Simulation summary

reduced-density amorphous InGaZnO4 (ρ = 5.53 g cm⁻³), O atom (neighbours Zn at 1.92 Å (which has 5 O), In at 2.02 Å (5 O), In at 2.06 Å (4 O); 2.77 Å from the defect) at an O vacancy holding two H (charge 0; as two H on metals; the missing O was bonded to 1 In, 1 Ga and 1 Zn; nearest metals Zn at 2.6 Å, In at 2.6 Å, Ga at 2.7 Å, Zn at 2.9 Å and Zn at 3.2 Å) / HSE06 ΔSCF on r2SCAN geometries (remark: not checked against measurements; a learned potential made the glass) / O 1s core-level shift (CLS) from the mean O binding energy in the pristine film -0.94 eV